Computed values

c-BN, Mn-for-B substitution, charge 0, spin 2, about D2d symmetry, nucleus: B with 4 N at 1.54 to 1.58 Å, 2.6 Å from the atom with the most spin, mean of 8 alike | DD-PBE0 on HSE06 geometries (remark: the ground state is unsure; the sign means little, as η is near 1) | e²qQ/h for ¹¹B -0.24 MHz